DFT results

We ran ADP (force field) on the (110) surface of alpha-elemental chromium (22.1-Å-thick slab) and found that its γ_surf is 2.20 J/m². In the lab, Cr (bcc, Im-3m) shows a mean surface energy of 2.2 J/m².
When the (10-10) surface of NaLi2H3 (P-3m1) (10.5-Å-thick slab) is calculated with GGA-PBEsol, the E_vac − E_VBM is 3.48 eV.